Simulation summary

HSE06 hybrid DFT predicts that monoclinic CuGaOS(001) surface (P2_1/c) (d_slab = 5.9 Å) has an ionisation energy of 6.68 eV. HSE06@PBE predicts that a two-dimensional structure of CdCl2-type CdBr2 (N = 2 layers) has an ionisation energy of 7.97 eV. HSE12 gives orthorhombic BeZn2Te3(100) surface (Imm2) (d_slab = 4.2 Å) an ionisation energy of 6.15 eV. HSE06 hybrid DFT predicts that monoclinic In2Ga3P2Sb3(010) surface (Cm) (d_slab = 8.5 Å) has an ionisation energy of 5.24 eV.